Calculated properties

r²SCAN+rVV10 gives the etch step (*C)3CH + HF(g) → (*C)3CF + H2(g) (HF replacing H) on diamond(111), with one H on each top C atom (0.88 nm² cell) (remark: not checked against measurements) an adsorption energy E_ads before reaction (negative = exothermic) of -0.13 eV, a ΔE_rxn with reactants and products at infinite separation of 0.61 eV, a ΔE_rxn from isolated reactants to adsorbed products (before desorption) of 0.57 eV and a desorption energy of the gas-phase product of 0.05 eV.
RPBE//r²SCAN+rVV10 gives the reaction N-SiH2Cl* + N → N-SiHCl* + NH (hydrogen abstraction by a radical; following N-H* + SiH2Cl2 → N-SiH2Cl* + HCl; the grafted Si is bonded to one NH of the surface) on (0001)-oriented beta-Si3N4 with surface concentrations of 6.0 NH2/nm2 and 6.0 NH/nm2 (1.50 nm² cell) (remark: not checked against measurements; no other adsorption site was searched) an adsorption energy E_ads of the reactant (negative = exothermic) of 0.03 eV.
r²SCAN+rVV10 gives the etch step (*O)3SiF + H(g) → (*O)2SiF• + *OH (H• breaking the Si-O back bond, from the O side) on F/α-cristobalite SiO2(101) at a coverage of 4.9 nm⁻² (1.63 nm² cell) (remark: not checked against measurements) an adsorption energy E_ads before reaction (negative = exothermic) of -0.08 eV, a product energy relative to the separated reactants of 0.97 eV and an energy of reaction from isolated reactants to product at the most favorable site sampled of 0.70 eV.
ωB97M-V//r²SCAN+rVV10 predicts that the reaction O-H* + InMe3 → O-InMe2* + CH4 (first ligand exchange) on Si0.5Ge0.5(100), with OH on each dimer's Si and H on its Ge, on alternate sides of the row (1.22 nm² cell) (remark: not checked against measurements; one random arrangement of the alloy) has an E_ads before reaction (negative = bound) of -1.06 eV, an energy of the separated products relative to the separated reactants of -1.49 eV, an energy of reaction from isolated reactants to adsorbed products, before any product desorbs of -1.59 eV and a product desorption energy of 0.10 eV.
HSE06-D3(BJ)//r²SCAN+rVV10 gives the etch step (*Si)2SiCl2 + Cl(g) → (*Si)SiCl3 + *Si• (Cl• breaking the Si-Si back bond; once the site has reacted with 1 Cl2) on (111) surface of silicon with one Cl atop every top-layer Si atom (1.15 nm² cell) (remark: not checked against measurements; an adsorbed atom starts beneath the surface; includes the strain of a crowded layer; without the halogen atom's spin-orbit coupling) an E_ads before reaction (negative = bound) of -0.31 eV.
ωB97M-V//r²SCAN+rVV10 predicts that the ligand transfer F* + AlH(CH3)2 → H* + AlF(CH3)2, which hands H to a top Al atom (originally bonded to 3 O and 3 F) on fluorinated α-Al2O3(0001), θ(F) = 15.3 nm⁻² (1.37 nm² cell) (remark: not checked against measurements) has an E_ads before reaction (negative = bound) of -0.41 eV, a ΔE (separated reactants → separated products) of 0.24 eV, an energy of reaction from the isolated reactants to the adsorbed products, without desorption of -0.17 eV and an E_des of the gaseous product of 0.41 eV.
rev-vdW-DF2//r²SCAN+rVV10 predicts that the reaction PH2C(CH3)3(g) → PHC(CH3)3* + H* (dissociative adsorption) at two atoms of one trimer (bare As and bare As) on (2×2) reconstruction of clean GaAs(111)B (1.66 nm² cell) (remark: not checked against measurements) has an E_ads before reaction (negative = bound) of -0.41 eV and a reaction energy from separated reactants to product of 0.05 eV.
ωB97M-V//r²SCAN+rVV10 gives the reaction OH* + H2O2 → OOH* + H2O (surface group's replacement) on hydroxylated bixbyite In2O3(111) (3.4 bridging OH nm⁻²) (1.78 nm² cell) (remark: not checked against measurements) an E_ads before reaction (negative = bound) of -1.39 eV, an energy of the separated products relative to the separated reactants of -0.37 eV, an energy of reaction from isolated reactants to adsorbed products, before any product desorbs of -1.04 eV and a product desorption energy of 0.67 eV.
HSE06-D3(BJ)//r²SCAN+rVV10 predicts that the reaction SiH3(NiPr2) → SiH3* + NiPr2* (dissociative adsorption) on adsorbate-free Ge(100) reconstructed p(2×2) with buckled dimers (1.28 nm² cell) (remark: not checked against measurements) has an E_ads before reaction (negative = bound) of -1.12 eV, a reaction energy from separated reactants to product of -1.22 eV and a reaction energy for the lowest-energy site found, from separated reactants to product of -1.71 eV.
ωB97M-V//r²SCAN+rVV10 gives the ligand transfer F* + SiH4 → H* + SiH3F, which hands H to a top Ga atom (originally bonded to 3 F and 2 O) on fluorinated β-Ga2O3(010) with 11.6×10¹⁴ F/cm² (1.37 nm² cell) (remark: not checked against measurements; the surface is metastable, as it has a lower form) an E_ads before reaction (negative = bound) of -0.59 eV, a ΔE (separated reactants → separated products) of -0.23 eV, an energy of reaction from the isolated reactants to the adsorbed products, without desorption of -1.08 eV and an E_des of the gaseous product of 0.85 eV.
RPBE//r²SCAN+rVV10 predicts that the reaction N2H4 → NHNH2* + H* (dissociative adsorption) on clean ZnO(10-10) surface (wurtzite, B4) (1.34 nm² cell) (remark: not checked against measurements) has an E_ads before reaction (negative = bound) of -1.09 eV and a reaction energy from separated reactants to product of -0.95 eV.
RPBE//r²SCAN+rVV10 predicts that the ligand transfer F* + In(CH3)3 → CH3* + InF(CH3)2, which hands CH3 to a top Zr atom (originally bonded to 5 F and 3 O) on m-ZrO2(-111) fluorinated to 18.0 F per nm² (1.33 nm² cell) (remark: not checked against measurements; the starting site has a lower form; the surface is metastable, as it has a lower form) has an E_ads before reaction (negative = bound) of 0.31 eV, a ΔE (separated reactants → separated products) of 1.09 eV, an energy of reaction from the isolated reactants to the adsorbed products, without desorption of 0.72 eV and an E_des of the gaseous product of 0.37 eV.